DFT results

[DFT (PBEsol)] MgCdHgZnS4 (I-4): E_form = -0.75 eV per atom
[PET-OMat-S+D3(BJ) (machine-learned potential)] rhombohedral Cd4ZnS5 (R3m): E_form = -0.70 eV per atom
[mBEEF] tetragonal MgNbZn2 (P4/mmm) (remark: doubtful: it includes the strain energy of another functional's geometry): E_form = -0.10 eV per atom
[N12] triclinic Pd2CoNi3Sn8 (P1) (remark: doubtful: it includes the strain energy of another functional's geometry): E_form = -0.41 eV per atom
[DFT (r2SCAN)] tetragonal HfPd2Si2 (I4/mmm): E_form = -0.71 eV per atom
[DFT (PBEsol)] monoclinic Sc4GeTe4 (C2/m): E_form = -1.17 eV per atom
[PET-MAD-S 1.6 (machine-learned potential)] MgLaIr2Ge2 (P-3m1): E_form = -0.76 eV per atom
[PET-MAD-S 1.6 (machine-learned potential)] orthorhombic Y8P4Te3Se (Imm2): E_form = -1.86 eV per atom
[DFT (r2SCAN)] monoclinic Be4Hg2Zn2Te5Se3 (Cm): E_form = -0.44 eV per atom
[r2SCAN+D3(BJ)] CuAgRhI6 (R3): E_form = -0.46 eV per atom
[PET-MAD-S 1.6 (machine-learned potential)] CsTlSe2 (I4/mcm): E_form = -0.85 eV per atom
[mBEEF] tetragonal HfMoSi4 (P4/mmm) (remark: doubtful: it includes the strain energy of another functional's geometry): E_form = -0.30 eV per atom
[DFT (r2SCAN)] monoclinic Ca6SeTe5 (C2/m): E_form = -1.98 eV per atom
[DFT (r2SCAN)] orthorhombic TaSn2 (Fddd): E_form = 0.01 eV per atom
[PET-OMat-S (machine-learned potential)] tetragonal HfTi2Si2 (P4/mbm): E_form = -0.75 eV per atom
[DFT (PBEsol)] orthorhombic SiGe2 (C2221): E_form = 0.13 eV per atom
[r2SCAN+rVV10] tetragonal HfTiIr2Ni4Ge4 (I4mm): E_form = -0.38 eV per atom
[hybrid DFT (HSE06)] MgPtIn (I4mm) (remark: doubtful: it includes the strain energy of another functional's geometry): E_form = -0.65 eV per atom
[rVV10] Mo3Re2S10 (Cm), sheet, 1 layer: E_form = -0.64 eV per atom
[r2SCAN+rVV10] monoclinic Ni3Sn2Sb2 (Cm): E_form = -0.19 eV per atom
[SG4] RbAu3Se2 (P-3m1): E_form = -0.34 eV per atom
[PET-OMAD-S (machine-learned potential)] monoclinic Sc5SeS5 (C2/m): E_form = -1.97 eV per atom
[DFT (PBEsol)] orthorhombic TaMoRhCo (Fmmm): E_form = -0.20 eV per atom
[hybrid DFT (HSE06)] tetragonal SrPt2GaAl (I-4m2) (remark: doubtful: it includes the strain energy of another functional's geometry): E_form = -0.99 eV per atom
[r2SCAN+D3(BJ)] monoclinic Sn5S6 (C2/m): E_form = -0.51 eV per atom
[optB86b-vdW] orthorhombic Ti3Ir2NiGaSi2 (Amm2) (remark: doubtful: it includes the strain energy of another functional's geometry): E_form = -0.79 eV per atom
[N12] rhombohedral lutetium sesquioxide (Lu2O3) (R-3c) (remark: doubtful: it includes the strain energy of another functional's geometry): E_form = -3.47 eV per atom [experimental value: Lu2O3 (Ia-3): formation enthalpy = -452.8 kcal/mol (298 K, combustion calorimetry)]
[DFT (r2SCAN)] NbNiGe (I4/mmm): E_form = -0.48 eV per atom
[DFT (PBEsol)] tetragonal Mg2ZrTi (P4mm): E_form = 0.02 eV per atom
[MACE-MPA-0 (machine-learned potential)] triclinic TaNb3Sn2O12 (P1): E_form = -2.53 eV per atom
[PET-MAD-S 1.6 (machine-learned potential)] La3PdPtGe4 (Cm): E_form = -1.06 eV per atom
[MS0] cubic YAg2Al (Fm-3m) (remark: doubtful: it includes the strain energy of another functional's geometry): E_form = -0.44 eV per atom